Computed values

1. Ca9 P1 (P-3m1, no. 164): r²SCAN, from the optical spectrum ħω_p (Drude) 1.34 eV
2. WTeO6 (R-3): DFT-HSE06 volume per atom 12 Å³ per atom
3. F6 Hg1 Mg2 (P-31m, no. 162): DFT-r2SCAN shear modulus 28 GPa, elastic modulus 75 GPa
4. GaS (C2/m): DFT-HSE06 computed band gap 1.9 eV [measured: GaS (phase not stated): band gap = 2.53 eV (single crystal, 298 K, indirect)]
5. Zr5Os (Pmmn): r²SCAN+rVV10 density ρ 8.52 g/cm³, energy relative to competing phases 39 meV atom⁻¹, E_coh 6.58 eV atom⁻¹, DOS at the Fermi level 1.03 per eV per atom
6. As1 Ge3 Pt2 Y2 (Immm, no. 71): DFT-r2SCAN root mean square Fermi velocity 5.99 10⁵ m/s
7. Ca4 F18 Hg3 Zn4 (P-1, no. 2): DFT-r2SCAN magnetic moment per atom 0.0 μ_B/atom
8. LuInS2 (R-3m): r²SCAN+rVV10 volume per atom 24 Å³ per atom
9. Ag1 Lu1 S2 (P3m1, no. 156): r²SCAN+rVV10 density ρ 6.53 g/cm³, energy relative to competing phases 12 meV atom⁻¹, E_coh 4.98 eV atom⁻¹
10. NbS2ICl (Cm): r²SCAN+rVV10 highest hole effective mass in any crystal direction 6.00 m₀, energy separation between the highest and second-highest valence bands at the VBM k-point 0.73 eV, minimum energy separation to the next conduction band for states near the CBM 0.51 eV, minimum energy spacing between the highest and second-highest valence bands near the band edge 0.49 eV, mean in-plane effective mass of holes m_h* 1.58 m₀
11. Ag3In3Te4I4 (P-4): r²SCAN+rVV10 magnetic moment per atom 0.0 μ_B/atom
12. Cl1 O3 Rb1 U1 (P21/m, no. 11): r²SCAN, of the electrons alone, at long wavelengths optical refractive index 1.822, birefringence 0.349